DFT results

crystal & symmetry & theory & remark & result \\
\hline
Te2As2Se & R-3m & rev-vdW-DF2 & doubtful: the gap is so narrow that the bands may be inverted & hole effective mass (harmonic mean over directions) 0.167 mₑ \\
AuAg2Na3Cl6 & C2/m, no. 12 & HSE06 & doubtful & hole effective mass (harmonic mean over directions) 2.307 mₑ \\
Sr4PbO5 & I4 & PBEsol & doubtful & hole effective mass (harmonic mean over directions) 0.726 mₑ \\
SnZn4Te2Se3 & Cm & HLE16 & - & hole effective mass (harmonic mean over directions) 0.936 mₑ \\
AlYO2S & P4mm, no. 99 & r2SCAN & doubtful & hole effective mass (harmonic mean over directions) 0.820 mₑ \\
LaBrI2 & Cmcm, no. 63 & r2SCAN+D3(BJ) & - & hole effective mass (harmonic mean over directions) 0.735 mₑ \\
Ba5Te3SSe & Cm & r2SCAN & - & hole effective mass (harmonic mean over directions) 0.503 mₑ \\
MgSiO3 & R32, no. 155 & MS0 & doubtful & hole effective mass (harmonic mean over directions) 2.691 mₑ \\
Ba4SbTe2Cl & I4/mmm, no. 139 & r2SCAN+D3(BJ) & - & hole effective mass (harmonic mean over directions) 0.393 mₑ \\
Al2InP2Sb & Imm2, no. 44 & PBEsol & doubtful: the gap is so narrow that the bands may be inverted & hole effective mass (harmonic mean over directions) 0.391 mₑ \\
Li2LaBiSe2S2 & P2/m & r2SCAN & - & hole effective mass (harmonic mean over directions) 0.379 mₑ; highest Γ-point phonon frequency of the simulation cell 268.7 cm^-1 \\
In2LiSbTe2 & I-4m2, no. 119 & LAK & - & hole effective mass (harmonic mean over directions) 0.244 mₑ \\